At the r2SCAN+rVV10 level, the band of the umbrella of CH3 bonded to C (mixed with the wag of CH2 bonded to C and O; 2 modes per cell) at the reacting site after the step O-H* + SiMe3(OEt) → O-SiMe2(OEt)* + CH4 on amorphous SiO₂ with a surface OH density of 4.1 nm⁻² (1.5 nm² cell) (remark: such values missed their lab check in r2SCAN+rVV10; one small patch, and a learned potential made the glass; the product may have lower forms) shows a harmonic frequency ω of the band's lowest-frequency mode of 1384 cm^-1 and a harmonic wavenumber of the highest mode in the band of 1402 cm^-1.